Calculated properties

| Crystal | Space group | System | Theory | Remark | Net moment [μB per atom] | experimental value |
|---|---|---|---|---|---|---|
| Sm2AuAgSb4 | P-4m2 | - | GGA-PBEsol | not the ground state | 1.38 | - |
| Ca2Mn2N | P4/mmm | +1% biaxial strain in the (001) plane | HSE | - | 0.00 | - |
| K2Na4Ni2O5 | P42/mnm | - | r²SCAN | - | 0.00 | - |
| Ti2CrCN2 | P-3m1 | (11-20) in-plane biaxial strain of -2.25% | DFT-LDA | - | 0.36 | - |
| cubic perovskite KNiF3 | Pm-3m | - | r²SCAN | not the ground state | 0.40 | - |
| Nb3Mo3CN5 | P3m1 | - | GGA-PBE | - | 0.03 | - |
| Mn4N | Pm-3m | - | r²SCAN | - | 2.16 | saturation moment per atom = 0.228 μB (ε, 77 K, magnetic measurement) |
| KNaFeF4 | I4mm | under 12 GPa | PBE+U | - | 0.00 | - |
| Be3MnAu3Hg | R3 | - | r²SCAN | - | 0.00 | - |
| 1T-MnTe2 | P-3m1 | - | LDA (VWN) | - | 0.92 | - |
| MnCoPt | P3m1 | - | GGA-PBEsol | - | 1.46 | - |
| MnZn | Pm-3m | - | r²SCAN | not the ground state | 1.78 | - |
| BiFeO3 | P4mm | (001) in-plane biaxial strain of +1% | rev-vdW-DF2 | - | 0.00 | BiFeO3 (perovskite): saturation moment per atom = 0.01 μB (in a saturating field, 5 K, weak ferromagnetism of canted antiferromagnet, epitaxial film, SQUID magnetometry) |
| RhCo | P-6m2 | +3% biaxial strain in the (0001) plane | MS2 | - | 1.32 | - |
| WVS4 | P-6m2 | - | GGA-PBE | - | 0.13 | - |
| Cs4SrNi3F12 | R-3m | - | r²SCAN | - | 0.30 | - |